Simulation summary

According to r2SCAN+rVV10, I4/mcm CuAl2(110) on Im-3m W(110) has a separation work of 4.17 J m-2, a minimum interfacial distance of 2.61 Å and a contact potential difference Φ(CuAl₂) − Φ(W) of -0.52 eV.